DFT results

formula; symmetry; case; theory; remark; result; measured
AlGa₂In₃AsN₅; P3m1, #156; -; PBEsol; -; formation energy referenced to the P3m1 phases of In₃Ga₂AlAs₆ and In₃Ga₂AlN₆ 146.4 meV per atom; -
B31 NiSi; -; (110)-oriented surface, thickness t = 4.2 Å; PBEsol; doubtful; electronic density of states near the Fermi level (within about 0.2 eV) 0.441 states/eV per atom; -
nickel cadmium oxide (Ni₂CdO₄); I4₁/a, #88; Li substitutional on Cd (LiCd), on 1 of 4 sublattice sites; PBEsol; -; "electronic density of states near the Fermi level (within about 0.4 eV) 0.398 states/eV per atom; spin polarization P close to the Fermi level 65.35 %; total spin magnetic moment of the cell 6.918 Bohr magnetons; maximum atom-resolved spin moment 0.656 Bohr magnetons"; -
wurtzite MgO; P6₃mc, #186; (112̄0)-oriented surface, thickness t = 9.9 Å; r2SCAN+D4; -; valence band maximum below the vacuum level 5.86 eV; MgO (Fm-3m): ionisation energy = 6.7 eV (MIES)
cubic Na₃SbSe₄; I4̄3m, #217; -; r2SCAN; -; εs 14.7; -
gamma-InSe; R3m, #160; atomically thin sheet, 3L; PBE+D3(BJ); -; "⟨dNN⟩ 2.662 Å; thickness d from the bottommost to the topmost atom 21.98 Å; mean layer spacing 8.302 Å"; -
Sn₄As₃P; Pm3̄m, #221; -; PET-OMAD-S (machine-learned potential); -; average volume per atom 22.7 Å³/atom; -
lead germanide (PbGe); F4̄3m, #216; Bi substitutional on Pb (BiPb), 6.25% Bi substitution; PBE; -; electronic density of states near the Fermi level (within about 0.4 eV) 0.209 states/eV per atom; -
hafnium titanium oxide (HfTiO₄); I4̄m2, #119; (100)-oriented surface, thickness t = 5.8 Å; PBE; -; electron affinity χ 4.02 eV; -
KP2; Fd-3m; -; WC; doubtful: it includes the strain energy of another functional's geometry; formation energy from the elements 0.05 eV/atom; -
GaBAl₆P₈; P1, #1; -; r2SCAN; -; "hole effective mass mh* harmonically averaged over directions 0.350 mₑ; formation energy referenced to the Cc phases of GaAl₃P₄ and BAl₃P₄ 5.289 meV per atom"; -
Cd₃SeS₂; Imm2, #44; As substitutional on S (AsS), on 1 of 10 sublattice sites; r2SCAN; doubtful; "total spin magnetic moment of the cell 0.252 Bohr magnetons; maximum atom-resolved spin moment 0.057 Bohr magnetons"; -